{"compound": "NiAs-type scandium monotelluride", "system": "Cd_Sc, site fraction 1/24", "method": "DFT-PBEsol", "ΔE_sub [eV]": 2.14}
{"compound": "Al1 Hf3 N1", "space_group": "Cmcm", "system": "Ta_Hf (15-fold site), site fraction 1/18", "method": "PET-OMat-S (machine-learned potential)", "ΔE_sub [eV]": 0.55}
{"compound": "B1 Co6 Ti2", "space_group": "Fm-3m", "system": "Pt_Co, site fraction 1/24", "method": "MACE-MPA-0 (machine-learned potential)", "ΔE_sub [eV]": -0.55}
{"compound": "RbHgSbSe3", "space_group": "P21/c", "system": "In substituting for Hg, 1 in 4", "method": "PET-OMAD-S (machine-learned potential)", "ΔE_sub [eV]": -0.45}
{"compound": "Al4 As4 In1 P1", "space_group": "Imm2", "system": "Mg_Al (site 2 of 4), site fraction 1/20", "method": "DFT-r2SCAN", "ΔE_sub [eV]": 0.92}
{"compound": "barium iridate", "space_group": "C2/c", "system": "Ca_Ba (10-fold site), site fraction 1/6", "method": "DFT-r2SCAN", "remark": "doubtful: it includes the strain energy of another functional's geometry", "ΔE_sub [eV]": 0.32}
{"compound": "cinnabar-type mercury selenide", "system": "Ir_Hg, site fraction 1/12", "method": "MS1", "remark": "doubtful: it includes the strain energy of another functional's geometry", "ΔE_sub [eV]": 1.75}
{"compound": "TiO", "space_group": "P-62m", "system": "Gd substituting for Ti (6-fold site), 1 in 18", "method": "DFT-HSE06", "remark": "doubtful: it includes the strain energy of another functional's geometry", "ΔE_sub [eV]": 1.21}
{"compound": "Be1 Cl3 Rb1", "space_group": "C2/m", "system": "Ba_Rb, site fraction 1/6", "method": "DFT-PBEsol", "ΔE_sub [eV]": 1.24}
{"compound": "Ga4 In2 Se1 Te5", "system": "Sb_Te (site 3 of 5) in a sheet, site fraction 1/15", "method": "DFT (LDA)", "remark": "doubtful: it includes the strain energy of another functional's geometry", "ΔE_sub [eV]": 1.42}
{"compound": "CdSiN2", "space_group": "I-42d", "system": "B substituting for Si, 1 in 8", "method": "DFT-r2SCAN", "ΔE_sub [eV]": 3.70}
{"compound": "Ge1 Hg2 Te4", "space_group": "I-4", "system": "Al_Hg (site 2 of 2), site fraction 1/10", "method": "DFT-HSE06", "remark": "doubtful: it includes the strain energy of another functional's geometry", "ΔE_sub [eV]": -0.31}
{"compound": "Bi1 Si1 Te3", "system": "Sn_Bi in a sheet, site fraction 1/6", "method": "DFT-r2SCAN", "ΔE_sub [eV]": 0.33}
{"compound": "LuAG", "space_group": "Ia-3d", "system": "Ti_Lu, site fraction 1/12", "method": "DFT-PBEsol", "ΔE_sub [eV]": 2.95}
{"compound": "Nb2 Pd9 Pt1", "space_group": "P4/mmm", "system": "Au_Pd (site 3 of 4), site fraction 1/18", "method": "MS0", "remark": "doubtful: it includes the strain energy of another functional's geometry", "ΔE_sub [eV]": 0.63}
{"compound": "orthorhombic lanthanum cuprate", "system": "Sr_La, site fraction 1/8", "method": "vdW-DF2", "remark": "doubtful: it includes the strain energy of another functional's geometry", "ΔE_sub [eV]": 2.19}
{"compound": "Ag1 Al1 S4 Zn2", "space_group": "I-42m", "system": "Ga_Zn, site fraction 1/8", "method": "MACE-MPA-0+D3(BJ) (machine-learned potential)", "ΔE_sub [eV]": 0.56}
{"compound": "Au1 P1 Sr1", "space_group": "P63/mmc", "system": "Pb_Au, site fraction 1/8", "method": "DFT-PBEsol", "ΔE_sub [eV]": 2.16}
{"compound": "Pt1 Te1", "space_group": "R-3m", "system": "Ge_Te, site fraction 1/14", "method": "HSE06+D3(BJ)", "remark": "doubtful: it includes the strain energy of another functional's geometry", "ΔE_sub [eV]": 0.74}
{"compound": "B1 Pt2 Sr1", "space_group": "P3212", "system": "Ga_B, site fraction 1/9", "method": "PET-OMat-S (machine-learned potential)", "ΔE_sub [eV]": -0.32}
{"compound": "Ge1 Ni3 Pt1 Si3", "space_group": "R3", "system": "Sb_Ge, site fraction 1/4", "method": "AM05", "remark": "doubtful: it includes the strain energy of another functional's geometry", "ΔE_sub [eV]": 0.68}
{"compound": "Nb3 Ru1", "space_group": "Pm-3n", "system": "vanadium-on-Nb substitution, site fraction 1/24", "method": "DFT-HSE06", "ΔE_sub [eV]": 0.15}
{"compound": "MgRh4Zn2Ge", "space_group": "P4/mmm", "system": "Ga substituting for Zn (site 2 of 2), 1 in 8", "method": "SevenNet-0 (machine-learned potential)", "ΔE_sub [eV]": -0.73}
{"compound": "NbRu2Al", "space_group": "Fm-3m", "system": "Li substituting for Nb, 1 in 8", "method": "DFT-HSE06", "ΔE_sub [eV]": 3.70}